OFR2 gives KSrPdAg intermetallic (Amm2) a DOS within ~0.2 eV of EF of 0.316 states/eV per atom and an average Fermi velocity of 3.781 10⁵ m/s. optB88-vdW gives tungsten aluminum antimonide (W2AlSb3) (P-4m2) a DOS within ~0.2 eV of EF of 0.842 states/eV per atom.